- La5Si3/Si(111) interface, with interfacial Au: DFT-r2SCAN interfacial energy γ -0.25 J m⁻²
- PdSb/ZnTe(001) interface: DFT-r2SCAN interfacial energy γ 0.74 J m⁻²
- WN/Si(110) interface: DFT-r2SCAN interfacial energy γ -1.43 J m⁻²
- NiSi/F-terminated diamond(001) interface: DFT-r2SCAN interfacial energy γ -2.31 J m⁻²
- LaIr5/SiGe(110) interface: DFT-r2SCAN interfacial energy γ -1.04 J m⁻²
- ZrW2/Si(111) interface: DFT-r2SCAN interfacial energy γ 0.01 J m⁻²
- Ti4P3/4H-SiC(0001) interface: DFT-r2SCAN interfacial energy γ 2.02 J m⁻²
- ErAu on AlN(10-10): DFT-r2SCAN interfacial energy γ 1.61 J m⁻²
- Ca5Au2/ZnO(0001) interface: DFT-r2SCAN interfacial energy γ -3.81 J m⁻²
- BeCo on α-Ga2O3(11-20): DFT-r2SCAN interfacial energy γ -2.03 J m⁻²
- Lu5Si3/Ge(001) interface: DFT-r2SCAN interfacial energy γ 0.13 J m⁻²
- MgPd/ZnO(0001) interface: DFT-r2SCAN interfacial energy γ -0.20 J m⁻²
- Ta5B6/ZnO(10-10) interface: DFT-r2SCAN interfacial energy γ 1.96 J m⁻²
- RhBi/AlGaN2(000-1) interface: DFT-r2SCAN interfacial energy γ 2.29 J m⁻²
- LaNi3/Ge(111) interface: DFT-r2SCAN interfacial energy γ -0.83 J m⁻²
- TaPt2 on CdZnTe2(001): DFT-r2SCAN interfacial energy γ 1.24 J m⁻²
- Ti3AlC2/AlSb(001) interface: DFT-r2SCAN interfacial energy γ 0.97 J m⁻²
- HfSn/c-BN(001) interface: DFT-r2SCAN interfacial energy γ 2.82 J m⁻²
- Pd2Ga/4H-SiC(000-1) interface: DFT-r2SCAN interfacial energy γ 1.50 J m⁻²
- YPb3 on ZnO(0001): DFT-r2SCAN interfacial energy γ -2.14 J m⁻²
- Er5Ga3 on InAlP2(001): DFT-r2SCAN interfacial energy γ -1.50 J m⁻²
- ScIr/InAlP2(001) interface: DFT-r2SCAN interfacial energy γ 0.24 J m⁻²
- NiSi on Si(110), with segregated Al: DFT-r2SCAN interfacial energy γ 1.16 J m⁻²
- HfRh/In2AsP(110) interface: DFT-r2SCAN interfacial energy γ 0.25 J m⁻²
- Er5Ga3/ZnO(0001) interface: DFT-r2SCAN interfacial energy γ -5.53 J m⁻²
- VAu2 on 4H-SiC(0001): DFT-r2SCAN interfacial energy γ 1.32 J m⁻²
- ScNi2Ga/AlN(0001) interface: DFT-r2SCAN interfacial energy γ 1.39 J m⁻²
- ErSi/Si(110) interface, with interfacial Hf: DFT-r2SCAN interfacial energy γ 0.65 J m⁻²
- Ca2N/c-BN(001) interface: DFT-r2SCAN interfacial energy γ 2.96 J m⁻²
- YRh/ZnO(10-10) interface: DFT-r2SCAN interfacial energy γ -2.44 J m⁻²
- LaPt2/AlP(110) interface: DFT-r2SCAN interfacial energy γ 0.49 J m⁻²
- MoRh3 on 6H-SiC(000-1): DFT-r2SCAN interfacial energy γ 0.29 J m⁻²